Computed values

[r²SCAN] rhombohedral Ti13Sn8N7 in #160: formation energy = -1.1 eV per atom
[r2SCAN+rVV10] Ba2BiInSeS4 in Cmc21, (010) surface: ionization energy = 5.9 eV
[r2SCAN+rVV10] Ag3ScSb2S6 in R3: density = 4.46 g/cm³, energy above competing phases = 68 meV/atom, cohesive energy = 3.73 eV/atom
[r2SCAN+U] monoclinic nickel metavanadate (NiV2O6) in #12: calculated band gap = 2.7 eV
[GGA-PBEsol] tetragonal BeGa2SiN4(102) slab in #82: surface energy = 2.3 J/m²
[r²SCAN] RbSc2Hf4B10O2 in P3m1: bulk modulus = 196 GPa
[r²SCAN] monoclinic KTlGa2S4 in #15: volume = 25 Å³ per atom
[r²SCAN] cubic perovskite lead titanate, neutral missing oxygen atom (v(O)): change of the net moment by a vacancy = 0.00 μB
[HSE] orthorhombic YHfTaO6 in #19: electronic permittivity = 4.19, lowest optical vibration at Γ = 57 cm⁻¹, highest vibration at Γ, with the longitudinal shift = 866 cm⁻¹
[r2SCANh] orthorhombic CdSe2 in #61: formation energy = -0.5 eV per atom
[r²SCAN] cubic Ba2CaH6 in #225: shear modulus = 16 GPa, Young's modulus = 40 GPa
[RPBE] monoclinic VNi5(001) slab in #10: adsorption energy of O by RPBE = 0.27 eV, adsorption energy of CO by RPBE = -1.39 eV, adsorption energy of O less that of CO by RPBE = 1.67 eV
[r²SCAN] tetragonal ThAl4C4(130) slab in #87: ionization energy = 4.2 eV
[HSE06+D3] triclinic CuIn2(AsF6)F8 in #2: formation energy = -2.2 eV per atom
[HSE] monoclinic BiAs3O6 in #4: calculated band gap = 3.9 eV
[HSE] monoclinic NdThTaSiO8 in #5 (remark: 4f levels left out): calculated band gap = 5.6 eV
[r²SCAN] orthorhombic Ba3Al12S20 in #31: volume = 23 Å³ per atom
[G₀W₀@r2SCAN (with r2SCAN's spin-orbit coupling added)] monoclinic Sn2TeI2 in #11: calculated least direct gap by G0W0 with spin-orbit coupling = 1.59 eV, calculated excess of the least direct gap over the band gap by G0W0 with spin-orbit coupling = 0.03 eV
[HSE] hexachlorobenzene (C6Cl6): calculated least direct gap = 4.45 eV
[r²SCAN] orthorhombic CrZrO5 in #62: volume = 18 Å³ per atom
[r²SCAN] orthorhombic Cu2Al(001) slab in #63, slab: large: adsorption energy of Cl by r2SCAN = -0.91 eV
[r2SCAN+rVV10] rhombohedral BiInTe2 in #166: formation energy = -0.3 eV per atom
[r2SCAN+rVV10] AuP5O13 in Cc: magnetic moment = 0.0 μB per atom
[r2SCAN+rVV10] trigonal InGe4SbTe6 in #164: density = 6.36 g/cm³, energy above competing phases = 81 meV/atom, cohesive energy = 3.13 eV/atom, states at Fermi level = 0.07 per eV per atom
[an optimally tuned hybrid (PBE-based, with a spin-orbit correction)] antiferrodistortive strontium titanate: calculated excess of the least direct gap over the band gap, by the optimally tuned hybrid = 0.00 eV
[r²SCAN] tetragonal VNi12CuZn2(113) slab in #123: surface energy = 2.2 J/m²
[r2SCAN+U+rVV10] triclinic Ni4(NO2)(NO3)7 in #1: shear modulus = 28 GPa, Young's modulus = 70 GPa
[r²SCAN] rhombohedral BiSc3(BO3)4 in #148: formation energy = -2.9 eV per atom
[the study of doping limits (r2SCAN, against HSE06's band edges)] tetragonal Cs3P7 in #76: n-type doping limit below the conduction-band bottom = 0.56 eV
[r²SCAN] triclinic VMo3O8 in #1: shear modulus = 114 GPa, Young's modulus = 298 GPa
[r²SCAN] hexagonal calcium telluride (CaTe) in #194, (10-10) surface: surface energy = 0.5 J/m²
[r²SCAN] Tb6Mg23 in Fm-3m, interstitial Si (remark: 4f moments left out): binding energy of one added Si atom = 2.40 eV, volume that one added Si atom takes up = 11.2 Å³, change of the cell's net moment with one Si atom added = 0.00 μB